Crystal	System	Functional	Remark	Result
non-crystalline In–Ga–Zn oxide with [In]:[Ga]:[Zn] = 1:4:1	metal with a share of the trapped electrons at an O vacancy (charge 0)	r2SCAN	such values missed their lab check; a learned potential made the glass; some sites include a lasting rearrangement of the glass	maximum absolute ⁷¹Ga quadrupolar coupling constant C_Q among 44 sites where that atom is Ga 35.5 MHz; 1σ spread of the ⁷¹Ga NQCC (C_Q, absolute value) across 44 Ga-occupied sites 6.6 MHz; mean absolute ⁷¹Ga quadrupolar coupling constant C_Q for the 34 GaO_3 sites 22.8 MHz; mean absolute ⁷¹Ga quadrupolar coupling constant C_Q for the 10 GaO_4 sites 14.2 MHz
non-crystalline In–Ga–Zn oxide with [In]:[Ga]:[Zn] = 1:2:1	metal with a share of the trapped electrons at an O vacancy holding one H (charge -1; with two electrons trapped on metals)	HSE06 on r2SCAN geometries	such values missed their lab check; a learned potential made the glass; some sites may ionize in a larger cell; some sites aren't minima in HSE06; some sites include a lasting rearrangement of the glass; most sites are probably less stable than at charge +1	site-averaged magnitude of the ⁷¹Ga NMR quadrupolar coupling C_Q (21 such Ga sites) 22.3 MHz; lowest absolute value of e²qQ/h (C_Q) for ⁷¹Ga among 21 such sites occupied by gallium 6.7 MHz; maximum absolute ⁷¹Ga quadrupolar coupling constant C_Q among 21 sites where that atom is Ga 34.6 MHz; 1σ spread of the ⁷¹Ga NQCC (C_Q, absolute value) across 21 Ga-occupied sites 8.5 MHz
In-Ga-O in the amorphous phase (In:Ga at. ratio 2:1)	metal atom (of those within 4 Å) whose 1s level changes most at interstitial H (charge +1)	HSE06 on r2SCAN geometries	such values missed their lab check; a learned potential made the glass; some sites include a lasting rearrangement of the glass	site-averaged magnitude of the ⁷¹Ga NMR quadrupolar coupling C_Q (14 such Ga sites) 21.8 MHz; lowest absolute value of e²qQ/h (C_Q) for ⁷¹Ga among 14 such sites occupied by gallium 15.2 MHz; maximum absolute ⁷¹Ga quadrupolar coupling constant C_Q among 14 sites where that atom is Ga 27.8 MHz; 1σ spread of the ⁷¹Ga NQCC (C_Q, absolute value) across 14 Ga-occupied sites 4.0 MHz; mean absolute ⁷¹Ga quadrupolar coupling constant C_Q for the 7 GaO_4 sites 19.7 MHz; mean absolute ⁷¹Ga quadrupolar coupling constant C_Q for the 4 GaO_5 sites 23.3 MHz